| Crystal | Symmetry | experiment | Method | Result |
|---|---|---|---|---|
| rhombohedral indium sesquioxide | - | In2O3 (phase not stated): Young's modulus 160.03 GPa (film, 298 K, crystallised by plasma bombardment at -800 V bias, on glass, 30 nm indentation depth, nanoindentation) | MACE-MPA-0 (machine-learned potential) | isotropic shear modulus μ (Hill approximation) 62.02 GPa; Young's modulus E in the Hill approximation 163.8 GPa; elastic stiffness coefficient c11 260.0 GPa; elastic stiffness coefficient c12 131.2 GPa; elastic stiffness coefficient c13 102.0 GPa; elastic stiffness coefficient c33 197.5 GPa |
| SnCdNa₂Se₄ | C2/m | - | PET-OMat-S (machine-learned potential) | isotropic shear modulus μ (Hill approximation) 18.76 GPa; Young's modulus E in the Hill approximation 47.75 GPa |
| Ga₃AlAs₂Bi₂ | Pm | - | PET-OMat-S (machine-learned potential) | isotropic shear modulus μ (Hill approximation) 25.44 GPa; Young's modulus E in the Hill approximation 64.37 GPa |
| WSiC₂ | P3m1 | - | PET-OMat-S (machine-learned potential) | isotropic shear modulus μ (Hill approximation) 80.23 GPa; Young's modulus E in the Hill approximation 214.3 GPa; elastic stiffness coefficient c11 331.1 GPa; elastic stiffness coefficient c12 176.5 GPa; elastic stiffness coefficient c13 121.7 GPa; elastic stiffness coefficient c33 457.9 GPa |